Computed values

- TiMoN₂ (No. 187), (112̄0) slab, 5.2 Å thick film: r2SCAN meta-GGA (remark: doubtful: it includes the strain energy of another functional's geometry) surface energy 1.55 J/m²
- FeCo2Ni (I-4m2), (100) surface, 7.0 Å film: DFT (PBEsol) work function 4.77 eV
- TaNbC (No. 12), V_C[0] center, biaxially strained by +1.5% in the (112̄0) plane, supercell of 24 atoms, pure-element chemical potentials: PET-MAD-S 1.6 (machine-learned potential) defect formation energy 2.95 eV
- MoSSe (No. 8): PBE+D3(BJ) lattice constant a 12.51 Å, lattice constant b 3.216 Å, lattice constant c 9.618 Å, density 6.217 g/cm³, mean distance to the nearest neighbour 2.438 Å, β of the conventional cell 121.0 °
- MgYGa (No. 189), (101̄0) slab, 18.5 Å thick film: DFT (PBEsol) density of states within about 0.2 eV of the Fermi level 0.497 states/eV per atom
- CrCo (No. 123): MACE-MPA-0 (machine-learned potential) volume 10.9 Å³ per atom
- CoAl₆ (No. 12): MEAM (force field) (remark: without LO-TO splitting) top optical phonon 355 cm⁻¹
- Al2AsSb (R3m): PBEsol+D3(BJ) theoretical smallest direct gap 0.324 eV
- C (No. 227), P_C center, 1 out of 54: DFT (PBE) substitution energy 6.31 eV
- rutile-type RuO₂, Nᵢ[0] center, cell size N_atoms = 24: DFT (PBEsol) density of states within about 0.4 eV of the Fermi level 0.555 states/eV per atom
- delafossite PdCoO2 (R-3m): DFT (PBE) volume 10.6 Å³ per atom
- TiZrN₂ (No. 123): r2SCAN meta-GGA volume 10.9 Å³ per atom